DFT results

Q: What does DFT-LDA give for Ti2CoCu (P4/mmm) (-0.5% biaxial strain in the (100) plane)?
A: The mean density of states in a window of roughly ±0.2 eV centred on E_F is 1.309 states/eV per atom and the average band velocity magnitude at E_F is 2.465 10⁵ m/s.

Task: estimate the DFT (PBEsol) result for GaFe2O4 (No. 74) (+1% biaxial strain in the (100) plane).
Answer: magnetic moment 0.08 Bohr magnetons per atom
Experimentally, unstrained GaFe2O4 (spinel, Fd-3m) has a saturation moment per atom of 0.667 μB (slowly cooled).